Computed values

Calculations on Bi2Rb3Cs3 (space group P3m1) with HSE06 (remark: doubtful: it includes the strain energy of another functional's geometry) yield an enthalpy of formation of -0.4 eV/atom.